First-principles data

According to a mean-field microkinetic model on RPBE//rev-vdW-DF2 (worse than guessing on published processes), Mo deposition on an Mo(110) substrate by thermal ALD with sequential exposures to MoBr4 and then CH3CH2OH (doses: 10 Pa for 2 s then 100 Pa for 10 s, with 5 s purges) (remark: this model missed its lab check; no growth of Mo; that may be false, as this functional puts deposition too far uphill) has a net Mo growth per cycle (100 °C) of 0.00 atoms/nm², a net Mo growth per cycle (200 °C) of 0.00 atoms/nm² and a net Mo growth per cycle (300 °C) of 0.00 atoms/nm².